DFT results

PET-MAD-S 1.6 (machine-learned potential) predicts that SrAuSF (P4/nmm) has a cell volume per atom of 19.1 Å³/atom. SevenNet-0 (machine-learned potential) gives B20 PtAl (No. 198) (sheared by +0.75% between the [110] and [001] axes) (remark: without LO-TO splitting) a highest-frequency Γ mode without LO–TO splitting of 300 cm-1. LDA predicts that Sr3MoO6 (C2/m) (remark: doubtful: it includes the strain energy of another functional's geometry) has a formation energy from the elements of -2.98 eV/atom. HSE06 predicts that VPt3 (Pm-3m) (+1% uniaxial strain along [111]) (remark: without LO-TO splitting) has a highest-frequency Γ mode without LO–TO splitting of 203 cm-1. r2SCAN predicts that CsLi2BiBr6 (No. 148) has a minimum optical phonon frequency ω_min at the Γ point (imaginary modes negative) of 30.48 cm-1, an ε∞ (isotropic average) of 3.030, a long-wavelength index of refraction (isotropic average) of 1.741 and a signed birefringence (nε − nω) of -0.189. PET-OMAD-S (machine-learned potential) gives LuWO4 (No. 13) (external pressure of 20 GPa) (remark: without LO-TO splitting) a highest-frequency Γ mode without LO–TO splitting of 815 cm-1. PET-OMat-S (machine-learned potential) gives ScTiNi4Al2 (No. 123) a formation energy from the elements of -0.63 eV/atom. HSE06 predicts that MgCd5S2Te4 (No. 156) (external pressure of 1.5 GPa) has a calculated direct band gap of 1.100 eV. LDA gives TiNbCoSi2 (No. 119) (external pressure of 5 GPa) a DOS near EF (about ±0.2 eV) of 1.070 states/eV per atom, a near-EF spin polarization of 7.41 % and a largest local spin magnetic moment μ_spin of 0.825 μ_B. GW (G0W0@HSE06) gives ScRbO2 (R-3m) a calculated direct band gap of 3.083 eV. RPA@r2SCAN predicts that MgCdMo2N4 (No. 164) has a formation energy from the elements of -0.45 eV/atom. r2SCAN predicts that ScInS2 (No. 166) has a cell volume per atom of 22.7 Å³/atom. PET-OMat-S (machine-learned potential) gives Y4Fe4BC3 (No. 107) a Hill shear modulus of 69.61 GPa, a Young's modulus (Voigt–Reuss–Hill average) of 166.7 GPa, a frequency of the highest optical mode at Γ in the computed cell of 567.0 cm-1, an energy relative to the composition-weighted average of YFeB and YFeC in their P4/nmm forms of -0.031 meV per atom, a ν (Hill average) of 0.197 and a longitudinal acoustic velocity (polycrystalline average) of 5.695 km s⁻¹. PBEsol predicts that Ag2MgHgF6 (No. 148) has a ΘD (elastic) of 188.4 K. MACE-MPA-0 (machine-learned potential) predicts that ScZrGe4 (F-43m) (remark: without LO-TO splitting) has a highest-frequency Γ mode without LO–TO splitting of 220 cm-1. MACE-MPA-0 (machine-learned potential) predicts that TiMoSi4C6 (Pmm2) has a minimum optical phonon frequency ω_min at the Γ point (imaginary modes negative) of 58.27 cm-1. rVV10 predicts that BiSbTe2I2 (No. 6) has a cell volume per atom of 38.2 Å³/atom. r2SCAN gives Lu4SiGe3S4 (No. 121) a DOS near EF (about ±0.4 eV) of 0.259 states/eV per atom, a frequency of the highest optical mode at Γ in the computed cell of 319.8 cm-1 and an energy relative to the composition-weighted average of LuGeS and LuSiS in their P4/nmm forms of 2.883 meV per atom. Stillinger-Weber (force field) predicts that Hg6S5Te (P3m1) (remark: without LO-TO splitting) has a highest-frequency Γ mode without LO–TO splitting of 345 cm-1. PET-OMat-S (machine-learned potential) predicts that Mg2ScZrAu2In2 (No. 115) has an incompressibility of 80 GPa. HSE06 predicts that In4AlGaP4Sb2 (P1) has a calculated bandgap of 0.82 eV. r2SCAN-L gives MgZrRhZn (No. 216) a cell volume per atom of 16.9 Å³/atom. TM predicts that ZrHf3CN3 (Amm2) has a cell volume per atom of 11.8 Å³/atom. PBEsol gives BiS2 (No. 2) (remark: doubtful) an ε∞ (isotropic average) of 10.58 and a long-wavelength index of refraction (isotropic average) of 3.252.